First-principles data

Q: What does DFT-PBEsol give for CuHg2InTe4 (space group I-42m)?
A: The volume is 32.0 Å³/atom.